Computed values

Compound; Symmetry; Functional; Density [g/cm³]; Energy above competing phases [meV/atom]; Cohesive energy [eV/atom]
rhombohedral potassium chromite; R3m; GGA-PBE; 4.16; 49; 4.55